Computed values

PET-MAD-S 1.6 (machine-learned potential) gives cubic Cs₂RbAsF₆ (#225) a cell volume per atom of 20.9 Å³ per atom.
LDA predicts that CBr3F (Pnma) (at 6 GPa) (remark: doubtful) has a conduction-band effective mass of 1.52 mₑ.
r2SCAN predicts that trigonal Pt₂Co₃Si₄ (#156) has a cell volume per atom of 13.6 Å³ per atom.
vdW-DF-cx gives Mg4Pt3Hg (P4/mmm) a mean density of states in a window of roughly ±0.2 eV centred on EF of 0.298 states/eV per atom.
r2SCAN gives Sc2InSe (R-3m) (-3% uniaxial strain along [11-20]) an a-axis lattice constant of 3.684 angstrom, a cell length c of 23.12 angstrom, a density of 5.302 g/cm3, a mean NN distance of 2.769 angstrom, a d_min(In–first shell) of 3.032 angstrom and a distance from indium to the furthest atom in its first coordination sphere of 3.038 angstrom.
PET-OMAD-S (machine-learned potential) gives hexagonal ScInS₂ (#194) (-0.5% biaxial strain in the (10-10) plane) an energy relative to the unstrained structure of 0.391 meV/atom and an average in-plane stress (tensile positive) of -0.579 GPa.
PBEsol predicts that cubic Sr₃SnS (#221) has a bulk modulus of 35 GPa.
rev-vdW-DF2 predicts that monoclinic YLuCl₂Br₄ (#5) (+1.5% biaxial strain in the (001) plane) has an energy relative to the unstrained structure of 1.517 meV/atom and an average in-plane stress (tensile positive) of 0.570 GPa.
LDA predicts that monoclinic La₄AlSbSe₂ (#10) (remark: doubtful: it includes the strain energy of another functional's geometry) has a ΔEf of -1.35 eV/atom.
PBEsol predicts that CaLaAgS2Se (Cmcm) has a cell volume per atom of 24.1 Å³ per atom.
As measured, LuAgMo2O8 (scheelite-type, I41/a) has a band gap of 3.08 eV. r2SCAN predicts that trigonal LuAgMo₂O₈ (#164) has a theoretical band-gap energy of 3.50 eV.
r2SCAN predicts that cubic Cs₂KVBr₆ (#225) (spins ferromagnetic) has a cell volume per atom of 36.1 Å³ per atom.
PBEsol predicts that cubic MnCo₇ (#225) (-1% biaxial strain in the (110) plane) (remark: doubtful) has a magnetic moment of 1.57 μ_B/atom.
PBEsol+DMFT gives rhombohedral Sc₄Pt₂PdLi (#166) a largest local d moment surviving at long times in the paramagnet of 0.030 μB, a highest instantaneous on-site magnetic moment of the d electrons of 0.745 μB and a quasiparticle mass enhancement factor m*/mb of 1.003.
r²SCAN+rVV10 predicts that tetragonal Pd₆SbTe₂ (#107) (-0.5% biaxial strain in the (001) plane) has a mean density of states in a window of roughly ±0.2 eV centred on EF of 0.531 states/eV per atom, an energy relative to the unstrained structure of 0.581 meV/atom and an average in-plane stress (tensile positive) of -0.519 GPa.
TASK predicts that rhombohedral V₃Al₂C₂N₃ (#160) (-3% biaxial strain in the (10-10) plane) has a mean density of states in a window of roughly ±0.2 eV centred on EF of 0.344 states/eV per atom.
rVV10 gives monoclinic C₆H₈P₈S₈ (#12) (at 3 GPa) a cell volume per atom of 14.1 Å³ per atom.
LDA gives tetragonal PtAgCu₆ (#123) (remark: doubtful) a mean density of states in a window of roughly ±0.2 eV centred on EF of 0.281 states/eV per atom.
r2SCAN predicts that cubic Co₃GaC (#221) (remark: doubtful: the average over energy may be far from the value at the Fermi level itself, and can even change the other way) has a mean density of states in a window of roughly ±0.2 eV centred on EF of 0.546 states/eV per atom.
HSE06 gives Cd3SnS3Te (Amm2) (remark: doubtful: it includes the strain energy of another functional's geometry) a ΔEf of -0.44 eV/atom.
MACE-MPA-0 (machine-learned potential) gives Ta2Cr3Fe (R-3m) an elastic stiffness coefficient c44 of 76.38 GPa, a Poisson's ratio (Voigt–Reuss–Hill average) of 0.340, a longitudinal wave velocity of the polycrystalline aggregate of 5.209 km s⁻¹, a polycrystalline transverse sound velocity of 2.567 km s⁻¹ and a Debye temperature from elastic constants of 358.7 K.
vdW-DF-cx gives orthorhombic SrGaF₅ (#71) a theoretical smallest direct gap of 5.902 eV.
r2SCAN gives tetragonal CoPt₂Fe (#123) a ΔEf of -0.24 eV/atom.
AM05 predicts that hexagonal Zr₃PtGa₅ (#189) has a mean density of states in a window of roughly ±0.2 eV centred on EF of 0.550 states/eV per atom.